Computed values

Q: What does r2SCAN give for PbSnS2 [R-3m]?
A: The lowest optical phonon frequency at Γ is -58 cm^-1 and the highest zone-centre vibrational wavenumber excluding the longitudinal-optical (LO) shift is 229 cm^-1.